| crystal | symmetry | case | method | remark | result |
|---|---|---|---|---|---|
| wurtzite GaN | P63mc | Fe on Ga's site next to S on N's site, charge +1, spin 5/2, about C3v symmetry, nucleus: N with 1 Fe at 1.93 Å and 3 Ga at 1.94 to 1.96 Å, 1.93 Å from the atom with the most spin, mean of 3 alike | r²SCAN on HSE06 geometries | - | CQ(¹⁴N) -1.05 MHz; local spin population from Voronoi analysis 0.204 electrons |
| gaseous Sc(iPr)Cl2 | - | name: dichloro(isopropyl)scandium | ωB97X-D3(BJ) | - | Sc(center)–C(ligand) distance 2.111 Å; Sc(center)–Cl(ligand) distance 2.306 Å; smallest C–Sc–Cl bond angle 114 deg; largest carbon–scandium–chlorine bond angle 116 deg; Cl-Sc-Cl bond angle 129 deg |
| the aqueous cleavage of the Si-H bond of SiH(SiH3)(OH)-H (a cluster model of silicon) by F⁻ | - | 3 further explicit waters, etchant at 1 mol/L, associative path | DLPNO-CCSD(T)/CBS//B3LYP-D4 plus ωB97M-V/SMD solvation | this method missed its lab check | ΔG(separated reactants → reactant complex) at 25 °C 24.1 kJ/mol; free energy ΔG of the reaction intermediate referenced to infinitely separated reactants (adduct, 25 °C) 37.8 kJ/mol; ΔG(TS2) vs. separated reactants (Si-H breaks, 2 H transfers, 25 °C) 93.5 kJ/mol; relative free energy of the product complex (PC) at 25 °C, with the sum of the isolated reactants set to zero -45.1 kJ/mol |
| HfO2 | Pca21 | N on O's site next to N on O's site, charge +3, spin 1/2, on the O site with 3 Hf at a mean 2.10 Å and the O site with 4 Hf at a mean 2.18 Å, about C1 symmetry, nucleus: O with 3 Hf at 2.04 to 2.16 Å, 2.62 Å from the atom with the most spin | r²SCAN on HSE06 geometries | the electron may be partly the host's own; in a test radical the isotropic part was over 25% off the all-electron value | ¹⁷O Fermi contact term -11.2 MHz; electron–nuclear dipolar coupling constant T for ¹⁷O (A∥ = A_iso + 2T) -4.52 MHz |
| a-InGaZnO₄ (cooling rate 270 K/ps) | - | O atom (neighbours Ga at 1.85 Å (which has 4 O), Ga at 2.01 Å (5 O), In at 2.08 Å (5 O)), no defects, quench #8, broadening = 1 eV, energy calibrated to expt. ZnO peak | LAK with a full core hole on r²SCAN geometries | not checked against measurements; a learned potential made the glass | oxygen K-edge photoabsorption cross section at peak 1 of 2 1.30 Mb; X-ray absorption cross-section σ at the 2nd of 2 O K-edge peaks 0.43 Mb |
| amorphous Ga-Zn oxide (Ga:Zn = 1:1) | - | 11 non-hydroxyl O atoms (those within 4 Å of the defect) at interstitial H (charge +1; as a hydroxyl; nearest metals Zn at 2.2 Å, Zn at 2.5 Å, Ga at 2.7 Å, Zn at 2.7 Å and Ga at 2.8 Å) | r²SCAN | not checked against measurements; a learned potential made the glass; includes a lasting rearrangement of the glass; without the cell's charged background, about 0.2 eV higher per unit of positive charge | average initial-state O 1s core-level binding energy shift relative to the same atoms in the defect-free structure 0.08 eV |
| the aqueous cleavage of the Si-O bond of Si(OH)2-O in the ring Si(OH)2O(Si(OH)2O) (a cluster model of strained SiO2) by HF with H3O⁺ | - | 3 further explicit waters, etchant at 1 mol/L, its parts already together, associative path | ωB97M-V/SMD//B3LYP-D4 | this method missed its lab check; no saddle was found, so a constrained structure stands in for it; in ωB97M-V/SMD it lies below a neighboring minimum, so is no barrier from that side | ΔG‡(TS2) with respect to the separated reactants for Si–O bond scission at 25 °C -13.4 kJ/mol |
| SiO₂/Si(001) stack | - | O atom (bonded to 2 Si at 1.58 to 1.68 Å with an angle of 159°; 2.6 Å from the defect's centre; 0.6 Å into the amorphous SiO2 from the interface) at a regular Si-Si bond with added F (charge +1; 0.2 Å into the amorphous SiO2 from the interface) in a stack | HSE06 ΔSCF | atoms' shifts narrowly missed their lab check; one small model of the interface | O 1s chemical shift from the average binding energy in the bulk-like region of the amorphous SiO₂ in the absence of the defect 0.40 eV |
| amorphous oxide with a metal composition of In:Ga:Zn = 4:1:1 | - | In atom (bonded to 5 O; 3.71 Å from the defect) at interstitial H (charge -1; as H on metal; nearest metals Zn at 1.6 Å, In at 1.9 Å, Ga at 2.8 Å, In at 2.9 Å and Ga at 3.0 Å) | r²SCAN | such values missed their lab check, which had only other elements; a learned potential made the glass; usually not the lowest form at this charge; includes a lasting rearrangement of the glass | QCC C_Q for In-115 -260 MHz; η (EFG) 0.83 |
| reaction Ru(CH3C(CH2)CC(CH2)CH3)(dmpd)* → Ru(dmpd)* + CH3C(CH2)CC(CH2)CH3* on Ru(10-11) | - | dmpd: 2,4-dimethylpentadienyl | harmonic transition-state theory on optB88-vdW//rev-vdW-DF2 | the same calculation in rev-vdW-DF2 missed its lab check on barriers; close to its periodic image, so may depend on the cell's size | log10 kf(200 °C) in s⁻¹ 7.6; log10 kf(300 °C) in s⁻¹ 8.6; log10 kf(400 °C) in s⁻¹ 9.4 |
| cubic scandia | - | nitrogen–magnesium defect pair (N_{O}–Mg_{Sc}), charge 0, C1 symmetry, local vibrational mode: the only one | r²SCAN | its lab check passed, but had no case like this | ν_harm(¹⁵N) − ν_harm(¹⁴N) for isotopic substitution of the defect N -13.4 cm-1; ¹⁶O → ¹⁸O isotope shift of the harmonic frequency for an O atom 1.56 Å from the defect N atom -9.9 cm-1 |
| bare alpha-Al₂O₃ (0001) | - | C atom (in C11H10Co2O5; bonded to 3 H and C; one of 3 alike) of the adsorbed product of the step CCTBA → CO* + C11H10Co2O5* (CCTBA dissociates at its Co-C bond), coverage = 0.73/nm2 | HSE06 ΔSCF on r²SCAN+rVV10 geometries | its lab check passed, but had no case like this; the product may have lower forms | C 1s binding energy (referenced to the vacuum level of the adsorbate-free surface, calibrated to one measured line) 289.81 eV |
| near-interface O interstitial in the o-HfO₂(100)/a-SiO₂ stack | - | 0.1 Å into the orthorhombic HfO2 from interface 1, bonded to 4 Hf at charge +1, bonded to 3 Hf at charge -2 | TASK | one site in one model; a metastable level in HSE06; its depth differs with its charge; the same calculation in HSE06 missed its lab check | ε(-1/-2) above the valence band of orthorhombic-phase HfO₂ 1.23 eV |
| vanadium disilicide | P6₂22 | freestanding 1.13-nm-thick (101̄0)-oriented thin film, 17-atomic-layer slab with two Si-terminated surfaces, each cleaved 0.64 Å above the underlying Si layer | PBEsol on rescaled r²SCAN geometries | functionals differ widely on its moments | maximum atomic magnetic moment 0.00 Bohr magnetons |
| AlH2 adsorbed on Al/Cu-terminated θ-CuAl2(101) | - | - | rev-vdW-DF2 | this method missed its lab check | formation energy relative to Al(s) and H₂(g) -0.05 eV |
| amorphous oxide with a metal composition of In:Ga:Zn = 10:1:1 | - | O atom (bonded to 3 In and 1 Zn; 3.29 Å from the defect) at an O vacancy holding one H (charge -1; as H on metal; the missing O was bonded to 4 In; nearest metals In at 2.0 Å, In at 2.5 Å, In at 2.5 Å, Ga at 2.7 Å and In at 3.2 Å) | LAK on r²SCAN geometries | such values missed their lab check; a learned potential made the glass; it may ionize in a larger cell; metals trap two of the electrons, and in HSE06 such forms are almost never as stable as charge +1; includes a lasting rearrangement of the glass; the sign means little, as η is near 1 | nuclear quadrupole coupling constant C_Q of ¹⁷O 1.88 MHz |